DFT results

Q: What does r²SCAN give for the Mg-doped Σ9 (114)[1$\bar{1}$0] symmetric tilt grain boundary in fcc Cu (on Cu sites, solute coverage 3.69 atoms/nm²) (remark: a lower structure may exist)?
A: The shortest Mg–Mg interatomic distance is 2.53 Å, the minimum Mg-Cu distance is 2.63 Å, the Bader charge on the magnesium solute is 1.52 e and the expansion normal to the boundary relative to the clean boundary is 0.18 Å.